Computed values

Y3GaC [Pm-3m], p-type transport; r2SCAN + spin-orbit coupling (remark: The undoped crystal's own electrons and holes change the coefficient by 10 μV/K or more up to 10²⁰ per cm³ at 300 K, up to 10²⁰ at 600 K and up to 10²¹ at 900 K, and the second set's often at heavier doping and lower temperature too. Those values, of which some even have their sign reversed, hang on the overlap, and on giving electrons and holes the same relaxation time. r2SCAN can close a real gap. HSE06 gives these bands no gap); thermopower at 600 K for a doping level of 1e+18 cm⁻³ -20 μV K⁻¹; thermopower at 600 K for a doping level of 1e+19 cm⁻³ -17 μV K⁻¹; thermopower at 600 K for a doping level of 1e+20 cm⁻³ 17 μV K⁻¹; thermopower at 600 K for a doping level of 1e+21 cm⁻³ 97 μV K⁻¹
La3BO3N2 [Pnma], p-type transport; r2SCAN + spin-orbit coupling; thermopower at 600 K for a doping level of 1e+18 cm⁻³ 662 μV K⁻¹; thermopower at 600 K for a doping level of 1e+19 cm⁻³ 464 μV K⁻¹; thermopower at 600 K for a doping level of 1e+20 cm⁻³ 270 μV K⁻¹; thermopower at 600 K for a doping level of 1e+21 cm⁻³ 102 μV K⁻¹
ZrTiO4 [P2/c], electrons; HSE06 + spin-orbit coupling; thermopower at 600 K for a doping level of 1e+18 cm⁻³ -771 μV K⁻¹; thermopower at 600 K for a doping level of 1e+19 cm⁻³ -572 μV K⁻¹; thermopower at 600 K for a doping level of 1e+20 cm⁻³ -376 μV K⁻¹; thermopower at 600 K for a doping level of 1e+21 cm⁻³ -189 μV K⁻¹
ordered AgTe0.5S0.5 [Cmc21], p-type transport; r2SCAN + spin-orbit coupling (remark: The undoped crystal's own electrons and holes change the coefficient by 10 μV/K or more up to 10²⁰ per cm³ at 300 K, up to 10²⁰ at 600 K and up to 10²¹ at 900 K, and the second set's often at heavier doping and lower temperature too. Those values, of which some even have their sign reversed, hang on the overlap, and on giving electrons and holes the same relaxation time. r2SCAN can close a real gap. HSE06 gives these bands no gap); thermopower at 600 K for a doping level of 1e+18 cm⁻³ -30 μV K⁻¹; thermopower at 600 K for a doping level of 1e+19 cm⁻³ -29 μV K⁻¹; thermopower at 600 K for a doping level of 1e+20 cm⁻³ -27 μV K⁻¹; thermopower at 600 K for a doping level of 1e+21 cm⁻³ 24 μV K⁻¹
Y4Al2O9 [P21/c], p-type transport; r2SCAN + spin-orbit coupling (remark: The holes are so heavy that they may hop rather than move in bands, which the calculation assumes); thermopower at 600 K for a doping level of 1e+18 cm⁻³ 830 μV K⁻¹; thermopower at 600 K for a doping level of 1e+19 cm⁻³ 632 μV K⁻¹; thermopower at 600 K for a doping level of 1e+20 cm⁻³ 434 μV K⁻¹; thermopower at 600 K for a doping level of 1e+21 cm⁻³ 234 μV K⁻¹
Ba2Bi2O5 [P4/mmm], electrons in the conduction band; HSE06 + spin-orbit coupling; thermopower at 600 K for a doping level of 1e+18 cm⁻³ -34 μV K⁻¹; thermopower at 600 K for a doping level of 1e+19 cm⁻³ -37 μV K⁻¹; thermopower at 600 K for a doping level of 1e+20 cm⁻³ -65 μV K⁻¹; thermopower at 600 K for a doping level of 1e+21 cm⁻³ -39 μV K⁻¹
rhombohedral Ca3SiO5 [R3m], electrons in the conduction band; HSE06 + spin-orbit coupling; thermopower at 600 K for a doping level of 1e+18 cm⁻³ -489 μV K⁻¹; thermopower at 600 K for a doping level of 1e+19 cm⁻³ -293 μV K⁻¹; thermopower at 600 K for a doping level of 1e+20 cm⁻³ -121 μV K⁻¹
RbCuPdSe5 [P21/m], electrons in the conduction band; HSE06 + spin-orbit coupling; thermopower at 600 K for a doping level of 1e+18 cm⁻³ -634 μV K⁻¹; thermopower at 600 K for a doping level of 1e+19 cm⁻³ -437 μV K⁻¹; thermopower at 600 K for a doping level of 1e+20 cm⁻³ -244 μV K⁻¹; thermopower at 600 K for a doping level of 1e+21 cm⁻³ -101 μV K⁻¹